We ran r2SCAN with spin–orbit coupling on Rb2Ag2CaBr6 (space group #12) and found that its spin splitting ΔEVB is 0.00 meV, its VB spin-splitting coefficient α is 0.00 eV Å, its spin splitting of the conduction band is 0.00 meV and its spin-splitting coefficient αCB is 0.00 eV Å.

When NdPd2Si2 (space group #139) is calculated with r²SCAN, the N(EF) is 0.42 per eV per atom.